Calculated properties

* orthorhombic CuNa2P (space group Cmcm, No. 63): r2SCAN+rVV10 ΔHf -0.45 eV/atom
* orthorhombic CrMn2TeS2 (space group Ibam, No. 72): r²SCAN ΔHf -0.80 eV/atom
* Y2TaTe5 (space group P63/mmc): r2SCAN+rVV10 ΔHf -1.05 eV/atom
* monoclinic InCuCa2 (space group P2_1/m, No. 11): r²SCAN ΔHf -0.34 eV/atom
* TiCr2In (space group P4mm): r²SCAN ΔHf -0.11 eV/atom
* monoclinic Ga2Mg2O5 (space group C2/m, No. 12): r²SCAN ΔHf -2.50 eV/atom
* NaAg2Cu2Fe5Se10 (space group P222): r²SCAN ΔHf -0.43 eV/atom
* trigonal WMn2O7 (space group P3, No. 143): r2SCAN+U+rVV10 ΔHf -1.92 eV/atom
* trigonal Nb5N4 (space group P31m, No. 157): r²SCAN ΔHf -1.18 eV/atom
* monoclinic Pd5MgP4 (space group P2_1/c, No. 14): r2SCAN+rVV10 ΔHf -0.49 eV/atom
* orthorhombic AuTlSe (space group Cmcm, No. 63): r²SCAN ΔHf -0.30 eV/atom
* monoclinic RuTi2O6 (space group P2_1/c, No. 14): r²SCAN ΔHf -2.60 eV/atom